According to RPBE, the Al adatom on Al/Li-terminated L12 Al3Li(110) (top atoms shifted to the lowest form found in the cut's own cell) (remark: the same calculation in r2SCAN missed its lab check on pure metals' adatoms; its lowest form is Al on Li's site plus Li adatom; this form of the face wouldn't be stable in equilibrium) has an Em across [001] (from the lowest metastable state on the path) of 0.34 eV. According to DFT (PBEsol), a Mo self-interstitial in Al5Mo (space group R-3c) (remark: the same calculation in r2SCAN missed its lab check on diffusion in compounds; its lowest form is Mo on Al's site plus Al interstitial; a lower path may exist) has an activation energy for c-axis migration, measured from the lowest-lying metastable configuration on the path of 0.74 eV and an ETS for migration along [001], with the unreconstructed defect as the energy zero of 0.32 eV. According to DFT (PBEsol), a single tantalum atom adsorbed on the silicon-terminated (211) face of Ta2Si in the CuAl2 structure (without surface reconstruction) (remark: the same calculation in r2SCAN missed its lab check on pure metals' adatoms; its lowest form is Ta on Si's site plus Si adatom; another, rearranged cut of this plane is lower; this ideal face wouldn't be stable in equilibrium) has an Em across [-111] (from the lowest metastable state on the path) of 2.01 eV and an E‡ for migration at right angles to [-111], relative to the unreconstructed defect configuration of 1.96 eV. According to RPBE, Ru on Si's site paired with one Si vacancy in Ru2Si (space group Pnma) (remark: the same calculation in r2SCAN missed its lab check on diffusion in compounds; its lowest form is Ru vacancy plus 2 × Ru on Si's site; a lower path may exist) has a b-direction migration barrier Em (reference: lowest metastable intermediate on the path) of 2.95 eV, a saddle-point energy relative to the unreconstructed defect, along b of 2.88 eV, a migration energy Em (∥ c) of 3.49 eV, an activation energy for diffusion along c (formation + migration), stoichiometric crystal at 300 °C of 6.45 eV, an activation energy for c-axis migration, measured from the lowest-lying metastable configuration on the path of 3.23 eV and an ETS for migration along [001], with the unreconstructed defect as the energy zero of 2.95 eV.